First-principles data

r2SCAN+U gives Mg<sub>14</sub>ZnMnO<sub>16</sub> (space group Pmmm) (at 600 kelvin) a cubic forces at classical thermal displacements percent of harmonic of 19 and a four phonon percent of heat carrying phonons scattering of 10.